{"compound": "stishovite (SiO2)", "system": "+2% uniaxial strain along [110], other dimensions held", "method": "BKS (force field)", "energy relative to the unstrained cell [meV/atom]": 6.422, "uniaxial stress, positive in tension [GPa]": 13.01}